DFT results

Within RPBE, H migration along the Σ5 (210)[001] symmetric tilt grain boundary in fcc Cu (remark: the same calculation in r2SCAN missed its lab check) is found to have an activation energy including any defect formation (along [001]) of 0.15 eV, an activation energy including any defect formation (along [1-20]) of 0.29 eV, an activation energy in the easiest direction minus the bulk's of -0.16 eV and an activation energy in the easiest direction minus the bulk's, plus the segregation energy of -0.38 eV.

Within LC-ωPBE-D3(BJ)/SMD//B3LYP-D4, the aqueous cleavage of the Si-N bond of Si(NH2)3-NH2 (a cluster model of silicon nitride) by acid hydrolysis with H3O⁺ (1 further explicit water, etchant at 1 mol/L, associative path) (remark: this method missed its lab check; with so few waters the separated reactants lie too high, so the etchant seems too reactive) is found to have a Gibbs energy of the reactant complex relative to the separated reactants (25 °C) of -53.8 kJ/mol, a Gibbs energy of the first transition state relative to the separated reactants (Si-O forms, 25 °C) of -26.4 kJ/mol, a Gibbs energy of the first intermediate relative to the separated reactants (adduct, 25 °C) of -34.7 kJ/mol, a Gibbs energy of the second transition state relative to the separated reactants (2 H transfers, 25 °C) of -27.6 kJ/mol, a Gibbs energy of the second intermediate relative to the separated reactants (adduct, 25 °C) of -119.2 kJ/mol and a Gibbs energy of the third transition state relative to the separated reactants (Si-N breaks, 25 °C) of -80.8 kJ/mol.

Within PW6B95-D3(BJ)//ωB97X-D3(BJ), a gas-phase Ga(CH₃)₃ + SiHCl → Ga(SiHClCH₃)(CH₃)₂ insertion intermediate (singlet, whose only reacting bonds are the old Ga-C and the new Si-C, off the path) (remark: not checked against measurements) is found to have an enthalpy at 298 K relative to the separated reactants of -80.4 kJ/mol.

Within rev-vdW-DF2, CH3CCH adsorbed on Ir(100) (remark: this method missed its lab check on binding energies) is found to have a harmonic free energy of adsorption at 10 Pa (200 °C) of -2.36 eV, a harmonic free energy of adsorption at 10 Pa (300 °C) of -2.09 eV and a harmonic free energy of adsorption at 10 Pa (400 °C) of -1.82 eV.